Computed values

formula & symmetry & method & result \\
\hline
GdSiO$_{3}$(OH) & P2$_{1}$/c, monoclinic & DFT-r2SCAN & computed bandgap energy 4.9 eV \\
Ba$_{2}$YAlS$_{5}$ & Cmc2$_{1}$, orthorhombic & r²SCAN+SOC & valence-band spin splitting Δ$_{v}$ 0.00 meV; spin-orbit-induced spin splitting in the conduction band 0.00 meV \\
NbFeNiAl & F-43m, cubic & DFT-r2SCAN & unscreened intraband plasma energy 1.75 eV; first (lowest) plasmon energy 16.53 eV; onset of interband transitions 0.43 eV; absorptance averaged over the solar spectrum in the opaque limit 45 %; T$_{vis}$ of a 10 nm film 18 %; average interband contribution to Im(ε) in the 800–2500 nm range 26 \\
Ti$_{3}$V$_{3}$Au$_{2}$ & R32, rhombohedral & DFT-r2SCAN & magnitude of the V quadrupole coupling constant 4.57 MHz; highest NQR transition frequency for V 0.978 MHz \\